First-principles data

With DFT-PBE, we obtain for a freestanding sheet of SnGeTeSe an enthalpy of mixing from the two-dimensional end members SnGeSe2 and SnGeTe2 of the same structure type of 10.86 meV/atom.